Calculated properties

At the r2SCAN+rVV10 level, iPrOH adsorbed on fluorinated α-Al2O3(0001), with 15.3 bridging F per nm² (coverage 0.73 per nm², intact) shows a shortest nonbonded distance from adsorbate O to surface Al of 3.14 Å.